[PBE+U] perovskite CrO3Sm: formation energy per atom = -3.18 eV per atom
[vdW-DF-cx] ordered MoS0.5Se1.5, 2D sheet, ε = +3% along the shortest lattice translation, zero transverse strain (remark: doubtful): electron affinity (EA) = 4.02 eV